First-principles data

| crystal | system | functional | remark | adsorption energy (negative if bound) [eV] |
|---|---|---|---|---|
| Si(100)-(2×1) with one OH and one H on each dimer (OH all on the same side of the row) and adsorbed TiBr$_4$ | molecular adsorption, coverage 0.85 nm⁻² | RPBE-D3//r2SCAN+rVV10 | not checked against measurements | -0.71 |
| EtSH adsorbed on fluorinated wurtzite ZnO(10-10), with 11.9 F per nm² | molecular adsorption, coverage 0.75 nm⁻² | rev-vdW-DF2//r2SCAN+rVV10 | not checked against measurements; the surface is metastable, as it has a lower form; a bond of the surface opens | -1.09 |